Computed values

trigonal ZrMoSe3Te in P3m1, at 1 GPa | rVV10 | lowest q = 0 optical phonon frequency ν_opt (minus sign if imaginary) 20.76 cm^-1
monoclinic Ag2ZnSiO4 in Pc, -0.5% uniaxial strain along [001] | HSE12 | computed lowest direct bandgap 2.806 eV | strain energy per atom 0.090 meV atom⁻¹ | tension-positive uniaxial stress -0.414 GPa